Calculated properties

Q: What does r2SCAN+rVV10//rev-vdW-DF2 give for WCl6 on Si-terminated tetragonal WSi2(112) with 6.4 preadsorbed Cl atoms per nm² (1.24 nm² surface supercell) (remark: the same calculation in rev-vdW-DF2 missed its lab check on clean surfaces; the surface itself rearranges; it may split as it lands; a ligand has nearly left the adsorbed molecule; an adsorbed state may be short-lived; the layer has a lower arrangement that the search missed; may include a further rebuilding of the surface)?
A: The shift in adsorption energy vs. the clean surface (positive if weaker) is 2.00 eV.

Q: What does optB88-vdW//rev-vdW-DF2 give for Si2H6 adsorbed on Ni/Si-terminated NiSi(111) precovered with 1.9 dmap per nm² (1.54 nm² cell, dmap: 1-dimethylamino-2-propoxide) (remark: the same calculation in rev-vdW-DF2 missed its lab check on clean surfaces; an adsorbed state may be short-lived; the layer has a lower arrangement that the search missed; the clean surface's cell may differ in width)?
A: The shift in adsorption energy vs. the clean surface (positive if weaker) is -0.09 eV.

Q: What does rev-vdW-DF2 give for Ta(CH3)3Cl2 adsorbed on Al-terminated Al3Ta(110) precovered with 7.2 CH3 per nm² (1.4 nm² cell) (remark: this method missed its lab check on clean surfaces; the layer has a lower arrangement that the search missed; it binds differently on the clean surface)?
A: The shift in adsorption energy vs. the clean surface (positive if weaker) is 0.21 eV.

Q: What does optB88-vdW//rev-vdW-DF2 give for SiH3SiHSiH3 adsorbed on Ru/Si-terminated CsCl-type RuSi(110) precovered with 6.2 CO per nm² (0.97 nm² cell) (remark: the same calculation in rev-vdW-DF2 missed its lab check on clean surfaces; an adsorbed state may be short-lived; a bond is so stretched that an adsorbate may be little more than its pieces)?
A: The shift in adsorption energy vs. the clean surface (positive if weaker) is 1.73 eV.

Task: estimate the rev-vdW-DF2 result for HCO adsorbed on Ru(0001) precovered with 1.3 hfac per nm² (1.59 nm² cell, hfac: hexafluoroacetylacetonate) (remark: this method missed its lab check on clean surfaces; an adsorbed state may be short-lived; the clean surface's cell may differ in width).
Answer: shift in adsorption energy vs. the clean surface (positive if weaker) -0.01 eV

Task: estimate the RPBE//rev-vdW-DF2 result for BH3 on Mo(110) in the presence of preadsorbed acac (2.3 ligands/nm²) (1.75 nm² cell, acac: acetylacetonate) (remark: the same calculation in rev-vdW-DF2 missed its lab check on clean surfaces; the layer has a lower arrangement that the search missed; the clean surface's cell may differ in width).
Answer: shift in adsorption energy vs. the clean surface (positive if weaker) 0.24 eV

Task: estimate the r2SCAN+rVV10//rev-vdW-DF2 result for CH3CH2O on Ir(111) + 2.5 Me-amd/nm² precoverage (1.61 nm² cell, Me-amd: N,N'-dimethylacetamidinate) (remark: the same calculation in rev-vdW-DF2 missed its lab check on clean surfaces; the clean surface's cell may differ in width).
Answer: shift in adsorption energy vs. the clean surface (positive if weaker) 0.12 eV

Q: What does r2SCAN+rVV10//rev-vdW-DF2 give for Cu(P(CH3)3)(acac) adsorbed on Al-terminated θ-CuAl2(001) precovered with 16.4 H per nm² (1.83 nm² cell, acac: acetylacetonate) (remark: the same calculation in rev-vdW-DF2 missed its lab check on clean surfaces; the surface itself rearranges; a bond is so stretched that an adsorbate may be little more than its pieces; the layer rearranges into a higher form than its reference, and a lower one may exist; an adsorbed state may be short-lived; it may split as it lands; may include a further rebuilding of the surface; the clean surface was searched harder than the layer)?
A: The shift in adsorption energy vs. the clean surface (positive if weaker) is 1.16 eV.

Q: What does r2SCAN+rVV10//rev-vdW-DF2 give for Co(CH2CHCH2)(CO)3 on the Co/Si-terminated CoSi(100) surface at an initial Si adatom coverage of 14.1 nm⁻² (1.56 nm² surface supercell) (remark: the same calculation in rev-vdW-DF2 missed its lab check on clean surfaces; the surface itself rearranges; the energy of spin polarization is rev-vdW-DF2's; an adsorbed state may be short-lived; the slab's lower magnetic state isn't used)?
A: The shift in adsorption energy vs. the clean surface (positive if weaker) is 1.46 eV.

Task: estimate the rev-vdW-DF2 result for SiH2I adsorbed on Si-terminated tetragonal MoSi2(112) precovered with 3.6 (Cp) per nm² (1.65 nm² surface supercell) (remark: this method missed its lab check on clean surfaces; the layer rearranges into a higher form than its reference, and a lower one may exist; the search may have missed a lower arrangement of the layer; the clean surface's cell may differ in width).
Answer: shift in adsorption energy vs. the clean surface (positive if weaker) 1.02 eV

Q: What does RPBE//rev-vdW-DF2 give for AlH3(N(CH3)3) adsorbed on Al/Sc-terminated Al3Sc(111) precovered with 5.2 I per nm² (1.16 nm² surface supercell) (remark: the same calculation in rev-vdW-DF2 missed its lab check on clean surfaces; the layer rearranges into a higher form than its reference, and a lower one may exist; an adsorbed state may be short-lived; it may split as it lands)?
A: The shift in adsorption energy vs. the clean surface (positive if weaker) is 0.86 eV.

Q: What does r2SCAN+rVV10//rev-vdW-DF2 give for NH2NH adsorbed on Rh(211) precovered with 1.7 hfac per nm² (1.78 nm² cell, hfac: hexafluoroacetylacetonate) (remark: the same calculation in rev-vdW-DF2 missed its lab check on clean surfaces; the layer rearranges into a higher form than its reference, and a lower one may exist; the layer has a lower arrangement that the search missed; the search may have missed a lower arrangement of the layer; the slab's lower magnetic state isn't used; the clean surface's cell may differ in width)?
A: The shift in adsorption energy vs. the clean surface (positive if weaker) is -0.15 eV.

Task: estimate the RPBE//rev-vdW-DF2 result for SiH3N(CH3)2 adsorbed at 3.4 acac nm⁻² precoverage on the Si-terminated CoSi2(111) surface (1.49 nm² cell, acac: acetylacetonate) (remark: the same calculation in rev-vdW-DF2 missed its lab check on clean surfaces; the surface itself rearranges; the layer rearranges into a lower form than its reference; an adsorbed state may be short-lived; it may split as it lands; the layer has a lower arrangement that the search missed; the clean surface's cell may differ in width; it binds differently on the clean surface).
Answer: shift in adsorption energy vs. the clean surface (positive if weaker) 0.09 eV

Q: What does r2SCAN+rVV10//rev-vdW-DF2 give for SiH3 adsorbed on silicon-terminated IrSi(011) (lattice axes b < a < c) with a precoverage of 7.6 Si per nm² (1.57 nm² surface supercell) (remark: the same calculation in rev-vdW-DF2 missed its lab check on clean surfaces; an adsorbed state may be short-lived)?
A: The shift in adsorption energy vs. the clean surface (positive if weaker) is 0.85 eV.

Task: estimate the optB88-vdW//rev-vdW-DF2 result for Ti(N(CH3)2)3Cp adsorbed on Si-terminated C54-TiSi2(111) precovered with 2.8 (Cp) per nm² (1.82 nm² cell) (remark: the same calculation in rev-vdW-DF2 missed its lab check on clean surfaces; it binds differently on the clean surface).
Answer: shift in adsorption energy vs. the clean surface (positive if weaker) 0.42 eV

Q: What does optB88-vdW//rev-vdW-DF2 give for Ni(CH2CHCH2)Cp adsorbed on Ni-terminated δ-Ni2Si(100) (axes b < a < c) precovered with 2.9 N(CH3)2 per nm² (1.05 nm² surface supercell) (remark: the same calculation in rev-vdW-DF2 missed its lab check on clean surfaces; it binds differently on the clean surface)?
A: The shift in adsorption energy vs. the clean surface (positive if weaker) is 1.90 eV.

Task: estimate the optB88-vdW//rev-vdW-DF2 result for Co(CO)4 adsorbed on the H-precovered (4.4 nm⁻²), Al/Co-terminated CoAl(110) surface (0.91 nm² surface supercell) (remark: the same calculation in rev-vdW-DF2 missed its lab check on clean surfaces; it may split as it lands; an adsorbed state may be short-lived).
Answer: shift in adsorption energy vs. the clean surface (positive if weaker) 0.10 eV

Q: What does RPBE//rev-vdW-DF2 give for Al(C2H5)3* on acac-precovered NiAl(110) (mixed Al–Ni termination, 2.4 acac ligands/nm²) (1.64 nm² cell, acac: acetylacetonate) (remark: the same calculation in rev-vdW-DF2 missed its lab check on clean surfaces; the clean surface's cell may differ in width; it binds differently on the clean surface)?
A: The shift in adsorption energy vs. the clean surface (positive if weaker) is 2.53 eV.

Q: What does RPBE//rev-vdW-DF2 give for SiH2Cl2 adsorbed on the Si-terminated TaSi2(10-12) surface pre-covered by 9.2 Cl nm⁻² (1.53 nm² surface supercell) (remark: the same calculation in rev-vdW-DF2 missed its lab check on clean surfaces; the surface itself rearranges; the layer rearranges into a lower form than its reference; it may split as it lands; an adsorbed state may be short-lived; may include a further rebuilding of the surface; the layer is metastable; it binds differently on the clean surface)?
A: The shift in adsorption energy vs. the clean surface (positive if weaker) is 0.15 eV.

Task: estimate the optB88-vdW//rev-vdW-DF2 result for SiH2I on CH3-covered, Si-terminated NbSi2(10-12) (CH3 coverage 7.8 nm⁻²) (1.53 nm² surface supercell) (remark: the same calculation in rev-vdW-DF2 missed its lab check on clean surfaces; the surface itself rearranges; an adsorbed state may be short-lived; a bond is so stretched that an adsorbate may be little more than its pieces; may include a further rebuilding of the surface; the clean surface was searched harder than the layer).
Answer: shift in adsorption energy vs. the clean surface (positive if weaker) 0.95 eV